rhombohedral Na2CeCl6 (space group R-3) was studied in r²SCAN+rVV10, where its electric field gradient Vzz at Na equals 0.22 ×10²¹ V/m², its Na quadrupolar asymmetry parameter ηQ equals 0.00, its modulus of the sodium nuclear quadrupole coupling e²Qq/h equals 0.548 MHz, its highest Na NQR frequency equals 0.274 MHz, its electric field gradient Vzz at Ce equals 6.17 ×10²¹ V/m² and its Ce quadrupolar asymmetry parameter ηQ equals 0.00.
Within r²SCAN+U, tetragonal TaVO4 (space group I41md) is found to have a B/G of 2.20, a longitudinal sound velocity vL of 7.10 km s⁻¹, a transverse wave speed cT of 3.78 km s⁻¹, a Debye sound velocity vD of 4.22 km s⁻¹, a θD of 563 K and a lower limit of lattice thermal conductivity of 1.6 W m-1 K-1.